First-principles data

Calculations on hexagonal La6YCd (space group P-6) with r²SCAN yield a compression modulus of 30 GPa.

With r²SCAN+U+rVV10, we obtain for rhombohedral MgMoF6 (space group R-3) a compression modulus of 31 GPa.